DFT results

NiSbSn (space group R-3m), -1% biaxial strain in the (0001) plane
functional: PET-OMAD-S (machine-learned potential)
volume per atom: 20.5 A^3/atom

Nb$_2$GaC MAX phase, -1% uniaxial strain along [0001]
functional: hybrid DFT (HSE06)
volume per atom: 14.3 A^3/atom

Pb2Mg2SSe3 (space group P4mm), +3% biaxial strain in the (110) plane
functional: DFT (r2SCAN)
volume per atom: 26.1 A^3/atom

Au2 Sc3 Si4 (space group C2/m, #12)
functional: SevenNet-l3i5 (machine-learned potential)
volume per atom: 17.7 A^3/atom

Cu4 S1 Se1 Si2 Te4 (space group Cm, #8)
functional: DFT (PBEsol)
volume per atom: 22.9 A^3/atom

Ca1 Se4 W1 (space group P2/c, #13)
functional: DFT (r2SCAN)
volume per atom: 25.5 A^3/atom

Ir1 Ti5 (space group Cmmm, #65)
functional: PET-OMAD-S (machine-learned potential)
volume per atom: 15.4 A^3/atom

Au1 Ga4 Pt3 Sr2 (space group P-4m2, #115), +1% biaxial strain in the (001) plane
functional: DFT (r2SCAN)
volume per atom: 20.3 A^3/atom

Al3 Np1 (space group Pm-3m, #221), +4.5% uniaxial strain along [110]
functional: DFT (PBEsol)
remark: not the ground state
volume per atom: 19.1 A^3/atom

Be1 Cd1 Pb2 Se4 (space group P3m1, #156)
functional: PET-OMat-S (machine-learned potential)
volume per atom: 30.5 A^3/atom

SnGe8C (space group R3m)
functional: DFT (r2SCAN)
volume per atom: 21.8 A^3/atom

Ba2 Sr2 Zn1 (space group I4/mmm, #139), +2.25% uniaxial strain along [100]
functional: AM05
volume per atom: 40.7 A^3/atom